{"compound": "Sc₄RhPd₂Ag", "space_group": "R-3m, No. 166", "method": "HSE06", "DOS near EF (about ±0.2 eV) [states/eV per atom]": 0.455}
{"compound": "Ga₂S₂Te", "space_group": "R-3m, No. 166", "system": "2D form, layer count 1", "method": "r²SCAN+D3(BJ)", "average nearest-neighbor distance [Å]": 2.484, "vertical height h between the lowest and highest atoms [Å]": 6.320, "unit-cell edge length a [Å]": 3.642}
{"compound": "CoAl₂TeO₈", "space_group": "Cmmm, No. 65", "system": "neutral O vacancy (next to 2 Al and 1 Te), supercell of 24 atoms", "method": "PBEsol", "DOS near EF (about ±0.4 eV) [states/eV per atom]": 0.254, "spin polarisation near the Fermi level [%]": -41.48, "net spin magnetic moment per cell [μ_B]": 1.953, "highest spin magnetic moment among all atomic sites [μ_B]": 0.490}
{"compound": "Ti₆Al₂C", "system": "film, in (111) orientation,, approximately 14 Å thick, indexed in the ordered unit cell, with In on the outermost Al sites", "method": "PBEsol+DMFT", "largest local d moment surviving at long times in the paramagnet [μ_B]": 0.325, "maximum short-time (τ = 0) d-shell moment [μ_B]": 1.643, "quasiparticle mass enhancement 1/Z": 1.251}
{"compound": "Sr₂AgAuO₄", "space_group": "C2/m, No. 12", "system": "neutral interstitial O, supercell of 24 atoms", "method": "HSE06", "calculated maximum bandgap in the neighbourhood of the Fermi energy [eV]": 1.165, "calculated energy gap between occupied and unoccupied states [eV]": 0.755}
{"compound": "potassium dititanate", "space_group": "C2/m, No. 12", "system": "N atom occupying an O lattice site (next to 1 Ti), 1/20 substitution", "method": "HSE06", "substitution energy [eV]": 5.58}
{"compound": "TiMo₃Se₇Te", "space_group": "P1, No. 1", "system": "Cl atom occupying a Se lattice site (site 3 of 7), 1/14 substitution", "method": "r²SCAN+D3(BJ)", "DOS near EF (about ±0.4 eV) [states/eV per atom]": 0.345}
{"compound": "YAuSi", "space_group": "Pnma", "system": "(001) surface, 3.9 Å film", "method": "r2SCAN", "remark": "doubtful", "DOS near EF (about ±0.2 eV) [states/eV per atom]": 0.514}
{"compound": "Fe₅CoPt₄", "space_group": "Pmmm, No. 47", "method": "r²SCAN+rVV10", "DOS near EF (about ±0.4 eV) [states/eV per atom]": 0.668, "spin polarisation near the Fermi level [%]": -64.41, "highest spin magnetic moment among all atomic sites [μ_B]": 3.322}
{"compound": "wurtzite indium phosphide", "space_group": "P6₃mc, No. 186", "system": "Ir atom occupying an In lattice site, 1/18 substitution", "method": "PBEsol", "remark": "doubtful", "net spin magnetic moment per cell [μ_B]": 0.500, "highest spin magnetic moment among all atomic sites [μ_B]": 0.135}
{"compound": "ScBiS3", "space_group": "P21/m", "system": "(100) surface, 12.2 Å film", "method": "HISS+SOC", "calculated band gap [eV]": 1.35}
{"compound": "Li₂ClBr", "space_group": "P-4m2, No. 115", "system": "Te atom occupying a Br lattice site, 1/8 substitution", "method": "PBEsol+D3(BJ)", "net spin magnetic moment per cell [μ_B]": 1, "highest spin magnetic moment among all atomic sites [μ_B]": 0.377}